Relaxed structures from a DFT study of W on Al's site in Al4Sb3As (P-43m)

They can include metastable forms and reference structures, such as a clean host or a free molecule. Learned potentials proposed many of the starting structures, and made any amorphous part.

A periodic cell (Al47As12Sb36W, atomic moments summing to 2.3 μB), relaxed in r2SCAN+rVV10:
96
Lattice="6.0351 12.0703 6.0351 6.0351 6.0351 -12.0703 -6.0351 12.0703 -6.0351" pbc="T T T"
Sb 0.003 15.093 -15.087
Al 1.454 16.691 -13.542
Sb 3.019 9.054 -12.067
As 0.003 12.075 -12.068
Sb -3.014 15.09 -12.067
Sb 3.013 15.101 -12.087
As 0 18.103 -12.071
Sb 3.022 21.129 -12.053
Al 4.623 10.595 -10.619
Al 1.455 13.519 -10.624
Al -1.445 16.657 -10.618
Al 4.585 16.656 -10.628
Al 1.448 19.55 -10.623
Al 4.591 22.7 -10.612
Sb 6.149 9.03 -9.072
Sb -3.013 12.073 -9.053
Sb 3.035 12.054 -9.063
Sb 6.023 15.077 -9.061
Sb 3.02 18.104 -9.056
Sb 0.001 21.12 -9.055
Sb 6.039 21.126 -9.05
Sb 3.017 6.038 -9.046
Sb 0.003 9.054 -9.05
Sb -0.011 15.075 -9.044
Sb 3.016 24.142 -9.046
Al 4.619 7.488 -7.505
Al 1.454 10.621 -7.483
Al 7.497 10.643 -7.455
Al -1.468 13.521 -7.452
Al 4.585 13.511 -7.481
Al 1.453 16.647 -7.493
Al 7.462 16.65 -7.489
Al 4.588 19.554 -7.485
Al 1.448 22.689 -7.481
Al 7.484 22.695 -7.477
Al 4.59 25.592 -7.48
As 11.914 17.949 -6.186
Sb 9.012 15.05 -6.058
As 0.017 18.102 -6.053
As 0.002 6.037 -6.031
Sb 3.025 9.04 -6.047
Sb -3.017 9.058 -6.032
As 0.004 12.068 -6.037
As 6.02 12.066 -6.021
Sb 3.018 15.084 -6.036
As 6.033 18.106 -6.034
Sb 3.024 21.126 -6.036
Sb -3.03 15.069 -5.923
W -4.741 13.36 -4.749
Al 1.449 7.481 -4.581
Al 4.579 10.612 -4.586
Al -1.47 10.656 -4.585
Al 1.45 13.515 -4.588
Al 7.464 13.504 -4.577
Al 10.556 16.595 -4.58
Al -1.416 16.68 -4.574
Al 4.589 16.654 -4.588
Al 1.458 19.54 -4.606
Al 7.482 19.552 -4.587
Al 4.593 22.696 -4.586
Sb -0.019 21.088 -3.056
Sb 0.002 3.02 -3.017
Sb -3.015 6.035 -3.013
Sb 3.011 6.017 -3.001
Sb -0.015 9.067 -3.026
Sb 3.017 12.067 -3.017
Sb -3.035 12.182 -3.039
Sb 0.02 15.094 -3.014
Sb 6.032 15.089 -3.012
Sb 3.025 18.108 -3.019
Al 4.591 7.476 -1.452
Al 1.444 10.621 -1.452
Al 1.455 22.633 -1.51
Al 1.453 4.559 -1.414
Al -1.445 7.486 -1.448
Al -1.426 13.54 -1.427
Al 4.584 13.517 -1.446
Al 1.459 16.666 -1.443
Al 7.482 16.659 -1.442
Al -1.448 19.541 -1.449
Al 4.59 19.556 -1.443
As 0 6.033 -0.001
Sb 3.012 9.042 -0.014
As 0 12.064 -0.002
As 6.037 12.07 -0.002
Sb 3.02 15.09 0.003
As 0.006 18.107 0.007
Al 1.448 7.479 1.446
Al 4.582 10.615 1.428
Al 1.433 13.521 1.433
Al 7.483 13.517 1.447
Al 4.591 16.661 1.45
Al 1.452 19.555 1.452
Sb 3.017 6.035 3.015
Sb 2.982 12.046 2.981
Al 4.528 13.523 4.528

A periodic cell (Al23As6Sb18W, charge +2, net moment 1 μB), relaxed in HSE06 with forces of up to 0.14 eV/Å left:
48
Lattice="-6.0351 -6.0351 6.0351 -6.0351 6.0351 6.0351 -6.0351 0 -12.0703" pbc="T T T"
Al -7.504 1.41 -7.468
Sb -9.107 -3.005 -5.989
As -6.032 0.009 -6.031
Sb -9.035 3.026 -6.035
W -10.668 -4.638 -4.632
Al -10.626 1.453 -4.585
Al -4.598 1.461 -4.567
Al -7.438 -1.424 -4.538
Sb -11.985 -3.011 -3.034
Sb -15.069 -0.009 -3.014
Sb -9.048 0.016 -3.029
Sb -3.032 -0.005 -3.023
Sb -12.082 3.027 -3.002
Al -13.494 1.412 -1.451
Al -10.552 -1.412 -1.405
Al -4.584 -1.443 -1.445
Al -7.468 1.455 -1.442
Al -10.652 4.575 -1.421
Sb -9.046 -3.036 0.016
As -12.046 0.011 0.008
As -6.036 -0.006 -0.007
Sb -9.038 3.031 -0.013
Al -13.486 -1.445 1.424
Al -7.47 -1.447 1.45
Al -10.582 1.456 1.446
Al -7.487 4.6 1.447
Al -1.495 -1.485 1.476
Al -4.604 1.441 1.451
Sb -12.074 -2.998 3.033
Sb -6.033 -3.032 3.007
Sb -15.125 0.039 3.014
Sb -9.044 -0.007 3.012
Sb -3.027 -0.001 3.024
Sb -12.037 3.009 3.011
Sb -6.053 3.012 3
Al -4.555 4.539 4.538
Al -7.52 -4.56 4.552
Al -10.604 -1.442 4.587
Al -4.644 -1.424 4.571
Al -13.458 1.491 4.627
Al -7.497 1.459 4.571
Sb -9.064 -3.027 6.045
As -12.058 -0.01 6.04
As -6.043 0.024 6.033
Sb -9.065 3.01 6.027
As -6.056 5.985 5.993
Al -7.492 -1.436 7.437
Al -10.607 1.443 7.484

A periodic cell (Al23As6Sb18W, charge +1, net moment 2 μB), relaxed in HSE06:
48
Lattice="-6.0351 -6.0351 6.0351 -6.0351 6.0351 6.0351 -6.0351 0 -12.0703" pbc="T T T"
Sb -9.057 -0.004 -9.04
Al -7.489 1.425 -7.472
Sb -9.047 -3.015 -6.016
As -6.033 0.002 -6.029
Sb -9.04 3.018 -6.038
W -10.657 -4.635 -4.632
Al -10.616 1.454 -4.583
Al -4.593 1.462 -4.574
Al -7.463 -1.429 -4.546
Sb -12.039 -3.019 -3.021
Sb -15.074 -0.008 -3.021
Sb -9.046 0.018 -3.015
Sb -3.03 -0.001 -3.025
Sb -12.073 3.018 -3.011
Al -13.503 1.425 -1.458
Al -10.57 -1.43 -1.426
Al -4.583 -1.444 -1.446
Al -7.477 1.462 -1.445
Al -10.642 4.582 -1.438
Sb -9.043 -3.019 0.019
As -12.054 0.001 -0.001
As -6.035 0.002 -0.004
Sb -9.044 3.033 -0.008
Al -13.5 -1.452 1.429
Al -10.6 1.456 1.445
Al -1.49 -1.485 1.476
Al -7.475 -1.441 1.457
Al -4.59 1.442 1.453
Al -7.488 4.597 1.45
Sb -12.071 -3.001 3.029
Sb -6.03 -3.022 3.014
Sb -15.084 0.024 3.02
Sb -9.046 0.004 3.016
Sb -12.048 3.017 3.016
Sb -6.048 3.012 3.002
Al -4.56 4.548 4.548
Al -7.519 -4.561 4.554
Al -10.608 -1.442 4.585
Al -4.616 -1.441 4.587
Al -13.486 1.486 4.614
Al -7.491 1.459 4.58
Sb -9.059 -3.019 6.042
As -12.069 -0.005 6.037
As -6.035 0.019 6.034
Sb -9.066 3.009 6.031
As -6.075 5.989 5.992
Al -7.478 -1.442 7.457
Al -10.617 1.441 7.487

A periodic cell (Al23As6Sb18W, net moment 3 μB), relaxed in HSE06:
48
Lattice="-6.0351 -6.0351 6.0351 -6.0351 6.0351 6.0351 -6.0351 0 -12.0703" pbc="T T T"
Sb -9.055 -0.004 -9.03
Al -7.453 1.475 -7.511
Al -10.599 -1.471 -7.429
As -12.062 0.005 -6.024
As -6.03 0.025 -6.049
Sb -9.028 3.023 -6.031
Sb -9.052 -3.027 -5.909
W -10.77 -4.76 -4.756
Al -13.471 -1.469 -4.564
Al -7.451 -1.413 -4.572
Al -10.61 1.459 -4.581
Al -4.596 1.477 -4.603
Sb -3.049 0.004 -3.05
Sb -11.941 -3.036 -3.039
Sb -6.023 -3.006 -3.013
Sb -15.056 -0.007 -3
Sb -9.035 0.021 -3.011
Sb -12.064 3.02 -2.999
Al -10.61 4.634 -1.477
Al -10.589 -1.422 -1.429
Al -4.579 -1.449 -1.447
Al -13.524 1.472 -1.406
Al -7.474 1.473 -1.447
Sb -9.031 -3 0.014
As -12.056 0.017 0.011
As -6.032 0.001 -0.007
Sb -9.061 3.04 -0.017
Al -4.58 1.43 1.443
Al -7.492 4.586 1.445
Al -13.532 -1.402 1.46
Al -7.463 -1.444 1.466
Al -10.607 1.467 1.455
Sb -12.074 -2.988 3.015
Sb -6.01 -3.012 3.035
Sb -9.04 0.007 3.024
Sb -15.089 0.123 3.01
Sb -6.042 2.992 2.989
Al -7.542 -4.559 4.534
Al -4.565 4.53 4.542
Al -10.61 -1.443 4.595
Al -13.483 1.473 4.619
Al -7.476 1.451 4.597
As -6.208 5.879 5.884
Sb -9.083 2.985 6.041
Sb -9.045 -3.008 6.055
As -12.063 -0.006 6.054
Al -10.618 1.424 7.509
Al -7.543 4.524 7.517

A periodic cell (Al23As6Sb18W, charge +3), relaxed in HSE06:
48
Lattice="-6.0351 -6.0351 6.0351 -6.0351 6.0351 6.0351 -6.0351 0 -12.0703" pbc="T T T"
Sb -9.062 -0.014 -9.04
Al -7.513 1.384 -7.448
Sb -9.112 -3.066 -5.963
As -6.028 0.009 -6.023
Sb -9.033 3.022 -6.039
W -10.653 -4.648 -4.632
Al -10.628 1.458 -4.59
Al -7.437 -1.404 -4.521
Al -4.602 1.461 -4.549
Sb -11.963 -3.069 -3.065
Sb -15.068 -0.018 -3.026
Sb -9.059 0.026 -3.031
Sb -3.035 -0.013 -3.013
Sb -12.087 3.026 -3.008
Al -13.477 1.379 -1.475
Al -10.531 -1.4 -1.389
Al -4.603 -1.436 -1.442
Al -7.469 1.459 -1.442
Al -10.677 4.569 -1.419
Sb -9.056 -3.049 0.022
As -12.04 0.008 0.007
As -6.043 0.003 -0.002
Sb -9.025 3.051 -0.022
Al -13.471 -1.465 1.402
Al -7.474 -1.437 1.445
Al -10.569 1.464 1.433
Al -7.484 4.615 1.447
Al -1.501 -1.488 1.476
Al -4.618 1.446 1.464
Sb -12.072 -2.987 3.044
Sb -6.038 -3.043 3.001
Sb -9.041 -0.003 3.01
Sb -15.113 0.079 2.991
Sb -12.045 2.999 2.995
Sb -6.064 3.028 3.008
Al -4.547 4.545 4.545
Al -7.529 -4.552 4.554
Al -10.596 -1.434 4.593
Al -4.682 -1.418 4.558
Al -7.5 1.467 4.571
Al -13.435 1.505 4.654
As -12.049 -0.01 6.044
As -6.042 0.031 6.034
Sb -9.072 3.021 6.015
As -6.048 6.008 6.014
Sb -9.069 -3.039 6.051
Al -7.495 -1.43 7.409
Al -10.601 1.448 7.473

A periodic cell (Al23As6Sb18W, charge -3), relaxed in HSE06:
48
Lattice="-6.0351 -6.0351 6.0351 -6.0351 6.0351 6.0351 -6.0351 0 -12.0703" pbc="T T T"
Al -6.935 -0.926 -10.135
Sb -9.074 0.05 -8.969
Al -7.407 1.489 -7.508
Al -10.574 -1.461 -7.436
As -6.06 -0.073 -6.029
Sb -8.935 2.966 -5.969
Sb -9.32 -3.262 -5.942
W -11.326 -5.304 -5.312
Al -7.606 -1.594 -4.642
Al -10.619 1.446 -4.59
Al -4.576 1.37 -4.554
Al -13.475 -1.456 -4.525
Sb -11.981 -3.271 -3.288
Sb -15.023 0.079 -3.067
Sb -6.016 -3.006 -3.017
Sb -9.052 -0.026 -3.019
Sb -2.882 0.201 -2.875
Sb -11.99 2.974 -2.897
Al -10.698 -1.586 -1.595
Al -4.44 -1.449 -1.438
Al -13.563 1.506 -1.39
Al -7.467 1.461 -1.434
Al -10.503 4.607 -1.437
Al -16.196 -0.968 -0.96
Sb -9.105 -3.033 -0.022
As -12.089 -0.068 -0.045
As -6.003 -0.001 -0.018
Sb -8.975 3.051 0.082
Al -7.518 -1.412 1.416
Al -10.639 1.433 1.405
Al -13.536 -1.422 1.543
Al -4.609 1.491 1.502
Al -7.425 4.625 1.615
Sb -15.333 0.093 2.778
Sb -12.029 -3.007 3.037
Sb -5.997 -2.916 2.95
Sb -9.027 0.075 3.036
Sb -5.812 3.163 3.174
Al -13.653 1.425 4.447
Al -10.634 -1.375 4.603
Al -7.451 1.605 4.62
Al -7.043 -4.165 5.034
As -6.663 5.393 5.423
As -12.164 0.04 6.005
As -6.051 0.008 6.025
Sb -9.114 -2.909 6.096
Sb -8.928 3.144 6.238
Al -10.619 1.49 7.413

A periodic cell (Al23As6Sb18W, charge -2, net moment 3 μB), relaxed in HSE06:
48
Lattice="-6.0351 -6.0351 6.0351 -6.0351 6.0351 6.0351 -6.0351 0 -12.0703" pbc="T T T"
Al -6.71 -0.677 -10.079
Sb -9.06 -0.011 -9.027
Al -7.546 1.518 -7.473
Al -10.568 -1.502 -7.435
As -6.076 0.006 -6.072
Sb -9.084 3.081 -5.979
Sb -9.139 -3.116 -5.889
W -10.937 -4.892 -4.698
Al -13.441 -1.468 -4.565
Al -7.497 -1.475 -4.616
Al -4.629 1.442 -4.633
Al -10.647 1.471 -4.567
Sb -3.086 -0.022 -3.069
Sb -11.998 -3.064 -2.985
Sb -6.03 -2.999 -2.997
Sb -9.049 -0.001 -3.028
Sb -12.091 3.011 -2.971
Al -7.475 1.444 -1.452
Al -4.477 -1.568 -1.38
Al -10.636 -1.424 -1.432
Al -13.581 1.49 -1.401
Al -10.589 4.551 -1.423
As -5.999 -0.031 -0.054
Sb -9.048 -2.993 0.014
As -12.093 0.023 0.027
Sb -9.036 2.98 0.045
Al -7.454 -1.42 1.448
Al -4.564 1.403 1.417
Al -13.58 -1.359 1.517
Al -10.629 1.436 1.492
Al -7.469 4.566 1.47
Sb -12.087 -2.999 3.002
Sb -5.968 -2.993 2.955
Sb -6.029 2.941 2.989
Sb -9.03 0.001 3.052
Sb -15.166 0.097 3.086
Al -7.538 -4.518 4.414
Al -10.618 -1.46 4.6
Al -13.507 1.453 4.61
Al -7.552 1.522 4.678
As -6.229 5.893 5.629
Sb -9.022 -3.022 6.036
As -6.022 0.002 6.019
As -12.069 -0.015 6.054
Sb -8.873 3.167 6.261
Al -10.541 1.486 7.374
Sb -9.015 0.017 9.006
Al -10.581 -1.481 10.5

A periodic cell (Al23As6Sb18W, charge -1, net moment 2 μB), relaxed in HSE06:
48
Lattice="-6.0351 -6.0351 6.0351 -6.0351 6.0351 6.0351 -6.0351 0 -12.0703" pbc="T T T"
Sb -9.051 0.011 -9.038
Al -7.434 1.485 -7.52
Al -10.597 4.547 -7.49
Al -10.583 -1.447 -7.427
As -6.016 0.023 -6.055
As -12.065 0.014 -6.02
Sb -9.009 3.019 -6.028
Sb -9.055 -3.026 -5.933
W -10.772 -4.735 -4.793
Al -7.457 -1.416 -4.597
Al -10.6 1.464 -4.581
Al -4.581 1.466 -4.61
Al -13.466 -1.458 -4.53
Sb -11.939 -3.068 -3.075
Sb -6.037 -3.004 -3.012
Sb -15.069 0.003 -2.99
Sb -9.04 0.006 -3.009
Sb -3.037 0.003 -3.043
Sb -12.051 3.017 -2.994
Al -10.576 4.646 -1.489
Al -4.574 -1.46 -1.446
Al -10.631 -1.444 -1.446
Al -13.522 1.478 -1.4
Al -7.475 1.461 -1.448
Sb -9.033 -2.998 0.001
As -12.062 0.011 0.019
As -6.028 -0.007 -0.005
Sb -9.058 3.03 -0.01
Al -4.574 1.438 1.437
Al -7.468 -1.453 1.466
Al -13.535 -1.401 1.497
Al -10.618 1.466 1.457
Al -7.484 4.574 1.454
Sb -12.058 -3.012 3.015
Sb -6.009 -3.001 3.047
Sb -9.046 0.004 3.025
Sb -15.13 0.141 2.953
Sb -6.022 2.995 3.005
Al -7.534 -4.552 4.556
Al -10.617 -1.449 4.599
Al -13.521 1.445 4.589
Al -7.475 1.452 4.6
As -6.219 5.892 5.903
As -12.079 -0.005 6.049
Sb -9.04 -2.989 6.063
Sb -9.083 2.977 6.057
Al -10.634 1.421 7.515
Al -7.532 4.528 7.524

A periodic cell (Al23As6Sb18W, charge -1, net moment 4 μB), relaxed in HSE06:
48
Lattice="-6.0351 -6.0351 6.0351 -6.0351 6.0351 6.0351 -6.0351 0 -12.0703" pbc="T T T"
Sb -9.046 0.007 -9.038
Al -7.473 1.501 -7.497
Al -10.573 -1.469 -7.434
As -6.029 0.038 -6.055
Sb -9.004 -3.03 -5.963
As -12.06 -0.011 -6.018
Sb -9.051 3.035 -6.018
W -10.742 -4.73 -4.743
Al -7.456 -1.415 -4.6
Al -10.612 1.464 -4.583
Al -4.584 1.468 -4.607
Al -13.481 -1.467 -4.53
Sb -11.997 -3.031 -2.99
Sb -6.034 -3 -3.014
Sb -15.068 0.008 -2.991
Sb -9.043 0.005 -3.016
Sb -3.038 -0.002 -3.048
Sb -12.054 3.033 -3.022
Al -4.571 -1.462 -1.451
Al -7.48 1.461 -1.455
Al -10.607 4.649 -1.491
Al -10.624 -1.426 -1.432
Al -13.51 1.491 -1.426
Sb -9.034 -2.993 0.006
As -12.063 0.03 0.016
As -6.03 -0.01 -0.015
Sb -9.07 3.032 -0.023
Al -4.577 1.423 1.433
Al -7.49 4.563 1.449
Al -13.539 -1.397 1.466
Al -7.467 -1.447 1.468
Al -10.616 1.468 1.46
Sb -12.07 -3.002 3.006
Sb -6.017 -3.01 3.045
Sb -9.046 0.006 3.029
Sb -15.068 0.109 3.017
Sb -6.027 2.979 2.988
Al -7.525 -4.583 4.555
Al -10.614 -1.455 4.596
Al -7.468 1.444 4.602
Al -13.489 1.462 4.616
Al -4.582 4.557 4.556
As -6.186 5.879 5.891
Sb -9.038 -3.008 6.056
As -12.067 -0.015 6.06
Sb -9.082 2.974 6.05
Al -10.629 1.422 7.516
Al -7.53 4.551 7.494

A periodic cell (Al23As6Sb18W, charge +2, net moment 1 μB), relaxed in DD-RSH-CAM:
48
Lattice="-6.0351 -6.0351 6.0351 -6.0351 6.0351 6.0351 -6.0351 0 -12.0703" pbc="T T T"
Al -7.503 1.41 -7.468
Sb -9.107 -3.005 -5.989
As -6.032 0.009 -6.031
Sb -9.035 3.026 -6.035
W -10.668 -4.639 -4.633
Al -10.627 1.452 -4.585
Al -4.599 1.46 -4.567
Al -7.438 -1.423 -4.539
Sb -11.985 -3.011 -3.034
Sb -15.069 -0.009 -3.014
Sb -9.048 0.016 -3.029
Sb -3.032 -0.005 -3.023
Sb -12.082 3.027 -3.002
Al -10.553 -1.411 -1.404
Al -4.585 -1.443 -1.444
Al -13.493 1.412 -1.45
Al -7.467 1.454 -1.441
Al -10.653 4.576 -1.42
Sb -9.046 -3.036 0.016
As -12.046 0.011 0.008
As -6.036 -0.006 -0.007
Sb -9.038 3.031 -0.013
Al -13.485 -1.444 1.424
Al -7.469 -1.446 1.449
Al -4.605 1.44 1.45
Al -10.583 1.456 1.446
Al -7.486 4.6 1.446
Al -1.494 -1.484 1.475
Sb -12.074 -2.998 3.033
Sb -6.033 -3.032 3.007
Sb -15.125 0.039 3.014
Sb -9.044 -0.007 3.012
Sb -3.026 -0.001 3.024
Sb -12.037 3.009 3.011
Sb -6.053 3.013 3
Al -4.556 4.539 4.539
Al -7.52 -4.561 4.553
Al -10.605 -1.441 4.588
Al -4.644 -1.423 4.572
Al -13.457 1.49 4.628
Al -7.496 1.458 4.572
Sb -9.064 -3.028 6.045
As -12.058 -0.01 6.04
As -6.043 0.024 6.033
Sb -9.065 3.01 6.027
As -6.056 5.985 5.993
Al -7.491 -1.435 7.436
Al -10.608 1.442 7.483

A periodic cell (Al23As6Sb18W, charge +1, net moment 2 μB), relaxed in DD-RSH-CAM:
48
Lattice="-6.0351 -6.0351 6.0351 -6.0351 6.0351 6.0351 -6.0351 0 -12.0703" pbc="T T T"
Sb -9.057 -0.004 -9.04
Al -7.488 1.424 -7.471
Sb -9.047 -3.015 -6.016
As -6.033 0.002 -6.029
Sb -9.04 3.018 -6.038
W -10.658 -4.636 -4.633
Al -10.616 1.453 -4.584
Al -4.594 1.461 -4.575
Al -7.462 -1.428 -4.547
Sb -12.039 -3.019 -3.021
Sb -15.074 -0.008 -3.021
Sb -9.046 0.018 -3.015
Sb -3.03 -0.001 -3.025
Sb -12.073 3.018 -3.011
Al -13.502 1.424 -1.457
Al -10.57 -1.429 -1.425
Al -4.584 -1.443 -1.445
Al -7.476 1.461 -1.444
Al -10.643 4.583 -1.437
Sb -9.043 -3.019 0.019
As -12.054 0.001 -0.001
As -6.035 0.002 -0.004
Sb -9.044 3.033 -0.008
Al -13.499 -1.452 1.428
Al -10.601 1.455 1.444
Al -7.488 4.598 1.45
Al -1.489 -1.485 1.475
Al -7.474 -1.441 1.456
Al -4.59 1.441 1.452
Sb -12.071 -3.001 3.029
Sb -6.03 -3.022 3.014
Sb -15.084 0.024 3.02
Sb -9.046 0.004 3.016
Sb -12.048 3.017 3.016
Sb -6.048 3.012 3.002
Al -4.561 4.549 4.549
Al -7.518 -4.562 4.554
Al -10.609 -1.441 4.586
Al -4.617 -1.44 4.588
Al -13.485 1.485 4.615
Al -7.49 1.458 4.58
Sb -9.059 -3.019 6.042
As -12.069 -0.005 6.037
As -6.035 0.019 6.034
Sb -9.066 3.009 6.031
As -6.075 5.989 5.992
Al -7.477 -1.441 7.456
Al -10.618 1.441 7.486

A periodic cell (Al23As6Sb18W, net moment 3 μB), relaxed in DD-RSH-CAM:
48
Lattice="-6.0351 -6.0351 6.0351 -6.0351 6.0351 6.0351 -6.0351 0 -12.0703" pbc="T T T"
Sb -9.055 -0.005 -9.029
Al -7.452 1.476 -7.512
Al -10.599 -1.471 -7.428
As -6.03 0.026 -6.051
As -12.062 0.004 -6.024
Sb -9.028 3.023 -6.032
Sb -9.048 -3.024 -5.906
W -10.767 -4.762 -4.757
Al -13.47 -1.469 -4.563
Al -7.448 -1.41 -4.572
Al -10.611 1.459 -4.581
Al -4.598 1.477 -4.604
Sb -3.051 0.003 -3.053
Sb -11.937 -3.034 -3.038
Sb -6.022 -3.006 -3.013
Sb -15.056 -0.008 -2.998
Sb -9.035 0.022 -3.011
Sb -12.065 3.02 -2.999
Al -10.61 4.635 -1.477
Al -10.589 -1.421 -1.427
Al -4.579 -1.448 -1.446
Al -13.524 1.473 -1.405
Al -7.473 1.473 -1.446
Sb -9.031 -2.999 0.015
As -12.057 0.017 0.011
As -6.032 0 -0.008
Sb -9.061 3.04 -0.018
Al -4.58 1.428 1.441
Al -7.491 4.587 1.445
Al -13.533 -1.401 1.46
Al -7.462 -1.443 1.466
Al -10.607 1.466 1.454
Sb -12.074 -2.987 3.015
Sb -6.01 -3.012 3.036
Sb -9.04 0.007 3.024
Sb -15.085 0.125 3.013
Sb -6.042 2.99 2.987
Al -7.543 -4.562 4.532
Al -4.569 4.53 4.542
Al -10.61 -1.443 4.596
Al -13.481 1.474 4.622
Al -7.475 1.451 4.598
As -6.214 5.875 5.88
Sb -9.085 2.982 6.04
Sb -9.044 -3.008 6.055
As -12.063 -0.006 6.055
Al -10.619 1.422 7.51
Al -7.544 4.523 7.514

A periodic cell (Al23As6Sb18W, charge +3), relaxed in DD-RSH-CAM:
48
Lattice="-6.0351 -6.0351 6.0351 -6.0351 6.0351 6.0351 -6.0351 0 -12.0703" pbc="T T T"
Sb -9.061 -0.014 -9.04
Al -7.51 1.386 -7.449
Sb -9.114 -3.066 -5.961
As -6.028 0.009 -6.025
Sb -9.033 3.023 -6.039
W -10.655 -4.652 -4.634
Al -10.629 1.458 -4.591
Al -4.604 1.46 -4.55
Al -7.437 -1.404 -4.525
Sb -11.958 -3.071 -3.066
Sb -15.067 -0.019 -3.026
Sb -9.06 0.025 -3.032
Sb -3.036 -0.012 -3.013
Sb -12.088 3.026 -3.007
Al -13.479 1.381 -1.471
Al -10.534 -1.399 -1.388
Al -4.605 -1.435 -1.441
Al -7.468 1.458 -1.442
Al -10.676 4.572 -1.421
Sb -9.057 -3.05 0.022
As -12.042 0.009 0.008
As -6.044 0.003 -0.002
Sb -9.024 3.052 -0.023
Al -13.472 -1.462 1.403
Al -7.473 -1.436 1.444
Al -10.57 1.464 1.431
Al -7.484 4.618 1.446
Al -1.499 -1.486 1.473
Al -4.618 1.445 1.464
Sb -12.071 -2.986 3.044
Sb -6.039 -3.043 3.001
Sb -9.04 -0.002 3.01
Sb -15.114 0.081 2.992
Sb -12.045 2.999 2.994
Sb -6.064 3.028 3.008
Al -4.549 4.547 4.547
Al -7.527 -4.555 4.556
Al -10.596 -1.434 4.595
Al -4.681 -1.418 4.56
Al -7.499 1.466 4.573
Al -13.434 1.503 4.654
As -12.048 -0.01 6.045
As -6.042 0.03 6.034
Sb -9.073 3.021 6.015
As -6.049 6.006 6.013
Sb -9.068 -3.039 6.052
Al -7.492 -1.432 7.412
Al -10.602 1.447 7.474

A periodic cell (Al23As6Sb18W, charge -3), relaxed in DD-RSH-CAM:
48
Lattice="-6.0351 -6.0351 6.0351 -6.0351 6.0351 6.0351 -6.0351 0 -12.0703" pbc="T T T"
Al -6.935 -0.927 -10.14
Sb -9.074 0.048 -8.97
Al -7.404 1.489 -7.507
Al -10.573 -1.462 -7.434
As -6.061 -0.075 -6.027
Sb -8.935 2.965 -5.97
Sb -9.326 -3.268 -5.937
W -11.329 -5.307 -5.315
Al -7.608 -1.595 -4.643
Al -10.621 1.445 -4.591
Al -4.577 1.369 -4.554
Al -13.473 -1.456 -4.523
Sb -11.976 -3.277 -3.294
Sb -15.024 0.079 -3.067
Sb -6.014 -3.004 -3.016
Sb -9.052 -0.026 -3.018
Sb -2.877 0.206 -2.871
Sb -11.99 2.974 -2.897
Al -10.701 -1.587 -1.597
Al -4.437 -1.447 -1.436
Al -13.564 1.506 -1.388
Al -7.466 1.462 -1.433
Al -10.502 4.609 -1.436
Al -16.199 -0.969 -0.96
Sb -9.106 -3.033 -0.022
As -12.089 -0.069 -0.047
As -6.003 -0.001 -0.017
Sb -8.973 3.053 0.085
Al -7.519 -1.411 1.416
Al -10.64 1.433 1.403
Al -13.537 -1.42 1.544
Al -4.61 1.489 1.502
Al -7.422 4.628 1.617
Sb -15.339 0.097 2.773
Sb -12.028 -3.006 3.036
Sb -5.996 -2.917 2.95
Sb -9.026 0.079 3.037
Sb -5.806 3.167 3.178
Al -13.655 1.425 4.444
Al -10.634 -1.373 4.604
Al -7.449 1.607 4.622
Al -7.044 -4.169 5.034
As -6.667 5.389 5.419
As -12.166 0.042 6.003
As -6.052 0.007 6.024
Sb -9.115 -2.91 6.096
Sb -8.922 3.148 6.245
Al -10.62 1.489 7.411

A periodic cell (Al23As6Sb18W, charge -2, net moment 3 μB), relaxed in DD-RSH-CAM:
48
Lattice="-6.0351 -6.0351 6.0351 -6.0351 6.0351 6.0351 -6.0351 0 -12.0703" pbc="T T T"
Al -6.712 -0.678 -10.08
Sb -9.064 -0.015 -9.03
Al -7.549 1.517 -7.476
Al -10.57 -1.503 -7.433
As -6.077 0.007 -6.076
Sb -9.084 3.082 -5.979
Sb -9.137 -3.114 -5.887
W -10.935 -4.891 -4.702
Al -13.438 -1.468 -4.564
Al -7.494 -1.473 -4.618
Al -4.631 1.442 -4.635
Al -10.648 1.47 -4.57
Sb -3.09 -0.024 -3.07
Sb -11.995 -3.065 -2.984
Sb -6.028 -2.997 -2.996
Sb -9.049 -0.001 -3.029
Sb -12.096 3.008 -2.975
Al -7.474 1.444 -1.451
Al -4.474 -1.571 -1.376
Al -10.637 -1.422 -1.43
Al -13.582 1.488 -1.399
Al -10.592 4.549 -1.424
As -5.999 -0.033 -0.056
Sb -9.047 -2.992 0.015
As -12.094 0.023 0.028
Sb -9.036 2.981 0.046
Al -7.453 -1.419 1.448
Al -4.565 1.401 1.414
Al -13.581 -1.356 1.519
Al -10.629 1.435 1.492
Al -7.467 4.566 1.471
Sb -12.088 -2.999 3.002
Sb -5.966 -2.994 2.954
Sb -6.03 2.937 2.988
Sb -9.029 0.002 3.054
Sb -15.168 0.101 3.089
Al -7.54 -4.519 4.411
Al -10.618 -1.46 4.601
Al -13.504 1.453 4.613
Al -7.555 1.525 4.683
As -6.234 5.889 5.625
Sb -9.02 -3.022 6.037
As -6.024 0.002 6.018
As -12.067 -0.014 6.055
Sb -8.862 3.177 6.274
Al -10.537 1.487 7.37
Sb -9.016 0.017 9.005
Al -10.584 -1.483 10.499
